DFT results

[r2SCAN] CuO6Pd3 [Cmmm]: closest Pd–O contact distance = 1.94 Å, closest Cu–O contact distance = 2.09 Å
[r2SCAN] AuIrSc2 [P4/mmm]: closest Sc–Ir contact distance = 2.80 Å, closest Sc–Au contact distance = 2.93 Å